Calculated properties

* surface-fluorinated monoclinic HfO2(001) bearing 7.6 bridging fluorine atoms per square nanometer, Al atom (bonded to 3 Cl, and to O of the surface) of intact adsorbed AlCl3, adsorption density 0.95 nm⁻²: r²SCAN ΔSCF on r²SCAN+rVV10 geometries (remark: not checked against measurements; one of several forms of this termination; the surface is metastable, as it has a lower form) Al 2p3/2 core-level shift with respect to Al bound to 3 Cl atoms in gaseous AlCl3 -1.89 eV, Al 2p3/2 XPS shift due to initial-state effects, relative to Al with 3 bonded Cl neighbors in AlCl3 vapor -0.65 eV, final-state term of ΔBE(Al 2p3/2) vs. gas-phase AlCl3 (reference Al bonded to 3 Cl) -1.24 eV
* AlN(10-10), with one F on each top Al and one H on each top N, surface Al atom (bonded to 3 N, and to Cl of the adsorbate; 1.5 Å below the adsorbate-free surface's top heavy atom) beside reacted SiH2Cl2 (split into ClFH2Si (with F from the slab, with no bond to the surface) and Cl (on Al)), adsorption density 1.08 nm⁻²: HSE06 ΔSCF on r²SCAN+rVV10 geometries (remark: its lab check passed, but had no case like this; other products may be lower) ΔBE(Al 2p3/2) vs. the substrate peak 0.36 eV
* hydroxylated α-Al2O3(0001) termination with 15.3 μ-OH/nm², Al atom (bonded to 3 C, and to O of the surface) of intact adsorbed Al(iBu)3, adsorption density 0.73 nm⁻²: PBEsol ΔSCF on r²SCAN+rVV10 geometries (remark: not checked against measurements) core-level Al 2p3/2 binding-energy shift (relative to Al bonded to 3 C in gaseous Al(iBu)3) -2.05 eV
* uncovered (110) face of copper, Al atom (in C2H6Al; bonded to 2 C, and to 5 Cu of the surface) of the adsorbed product of the step AlMe3 → AlMe2* + Me*, adsorption density 0.93 nm⁻²: PBEsol ΔSCF on r²SCAN+rVV10 geometries (remark: not checked against measurements; the product may have lower forms) core-level Al 2p3/2 binding-energy shift (relative to Al bonded to 3 C in gaseous AlMe3, after adding the adsorbate-free surface's work function) -2.12 eV
* α-cristobalite SiO2 (101) with silanol number α_OH = 4.9 nm⁻² (single silanols), Al atom (in C3H11AlNO3; bonded to H, O and N, and to O of the surface) of the adsorbed product of the step O-AlH2(NMe3)* + O3 → O-AlH(NMe3)(OOOH)* (earlier: AlH3(NMe3) binds at O-H and loses H as H2), adsorption density 0.61 nm⁻²: PBEsol ΔSCF on r²SCAN+rVV10 geometries (remark: not checked against measurements; the product may have lower forms) core-level Al 2p3/2 binding-energy shift (relative to Al bonded to 3 H and N in gaseous AlH3(NMe3)) 1.40 eV